| Crystal | Space group | Method | Energy of formation [eV/atom] | expt. |
|---|---|---|---|---|
| BaPtI | Pnma | r2SCAN+rVV10 | -1.16 | - |
| LiSrYMg3N4 | C2/m | DFT-r2SCAN | -0.98 | - |
| Pr2TbTaN4 | C2/c | DFT-PBEsol | -1.47 | - |
| Sc2Co2NiSi | Cmcm | DFT-r2SCAN | -0.58 | - |
| Re3TcGa2Al2Si4 | P4mm | DFT-r2SCAN | -0.48 | - |
| Ca3Ga | Pm-3m | DFT-r2SCAN | -0.15 | - |
| SrAg2GeS4 | I222 | DFT-r2SCAN | -0.89 | - |
| CaTi2O5 | Pbam | DFT-HSE06 | -3.26 | - |
| ordered In0.75Al0.25As | P-43m | r2SCAN+rVV10 | -0.41 | - |
| Ni6In4SnBi3 | R3m | DFT-r2SCAN | -0.12 | - |
| CoF2 | P42/mnm | r2SCAN+U | -2.36 | formation enthalpy = -666 kJ/mol (tetragonal) |
| In2P3N7 | C2/c | DFT-r2SCAN | -0.33 | - |
| Sr8Ca7AuO16 | C2/m | r2SCAN0 | -2.81 | - |
| LuBi3O6 | P21/m | r2SCAN+U | -1.94 | - |
| Mg3NF3 | Pm-3m | r2SCAN+rVV10 | -2.85 | - |
| Ge3SbAs2 | C2/m | r2SCAN+rVV10 | 0.00 | - |